According to r²SCAN, a substitutional palladium impurity at the gallium site in GaN (charge state 0, 3 unpaired spins) has an on-site force constant of Pd (softest direction) of 11.1 eV/Å², an on-site force constant of Pd (intermediate direction) of 11.1 eV/Å² and an on-site force constant of Pd (stiffest direction) of 11.4 eV/Å².